First-principles data

compound & system & functional & Al–O separation for the bond created by the reaction [Å] & Mayer bond index of the Al-O bond that the reaction creates \\
\hline
the transition state of the gas-phase ligand exchange Ir(acac)(cod) + AlI3 → Ir(cod)I + Al(acac)I2 & singlet path, step 1 of 2; acac: acetylacetonate, cod: 1,5-cyclooctadiene & ωB97X-D3(BJ) & 2.13 & 0.33 \\